First-principles data

With HSE, we obtain for SnGeSi8C10 [P1] (remark: doubtful: it includes the strain energy of another functional's geometry) a mixing enthalpy with respect to Cm SnSi4C5 and Cm GeSi4C5 of 4.777 meV/atom.